Simulation summary

SCAN0 run on trigonal Na2SrSeS (P-3m1, no. 164), SL with (m, n) = (2, 2) finished: calculated band gap = 4.40 eV
HSE06 run on cubic MgNbFe2 (Fm-3m, no. 225) finished: calculated band gap = 0.00 eV
PBEsol run on orthorhombic VWB4 (Pmma, no. 51), SL with (m, n) = (2, 2) finished: calculated band gap = 0.00 eV
HSE06 run on CaYSe2 (P4/mmm) finished: calculated band gap = 0.00 eV
HSE06 run on tetragonal Mo4IrRhCo2 (P4/mmm, no. 123), SL with (m, n) = (1, 1) finished: calculated band gap = 0.00 eV
r2SCAN run on trigonal ZrNiCuAl (P-3m1, no. 164) finished: calculated band gap = 0.00 eV
HSE06 run on Pb2CdSnS4 (P2/m) finished: calculated band gap = 0.15 eV
HSEsol run on rhombohedral ZnCdTi2O6 (R3, no. 146), SL with (m, n) = (1, 1) finished: calculated band gap = 4.41 eV
r2SCAN run on tetragonal CoSiGe (P4/mbm, no. 127), SL with (m, n) = (1, 1) finished: calculated band gap = 0.00 eV
GW (G0W0 from HSE06) run on monoclinic Al2SeSBrCl (Pm, no. 6), SL with (m, n) = (2, 2) finished: calculated band gap = 4.59 eV
SOGGA run on hexagonal Cs2MnCdBr6 (P-6m2, no. 187), SL with (m, n) = (2, 2) (remark: not the ground state) finished: calculated band gap = 1.43 eV
AM05 run on cubic TiIrRhZn (F-43m, no. 216) finished: calculated band gap = 0.00 eV